Simulation summary

Crystal	Symmetry	Method	Compression modulus [GPa]
LiNaO4Pd3	No. 44	MACE-MPA-0 (machine-learned potential)	101
AgPdSc	No. 107	DFT (PBEsol)	120
AgScSnZn	No. 47	PET-OMat-S (machine-learned potential)	74
Ca2CdO6S	No. 148	PET-OMat-S (machine-learned potential)	125
LaGa3Al4	P4/mmm	DFT (PBEsol)	72
C3NbVW	No. 107	DFT (PBEsol)	330
ZrCo5	F-43m	EAM (force field)	181
Cu3In2Zr2	No. 166	DFT (PBEsol)	105
MgLuCuP2	P3m1	PET-MAD-S 1.6 (machine-learned potential)	70
SrYCd4	I-4m2	DFT (PBEsol)	48
CNNb2Ti2	No. 6	PET-OMat-S (machine-learned potential)	199
AlB8Sc3	No. 191	DFT (PBEsol)	202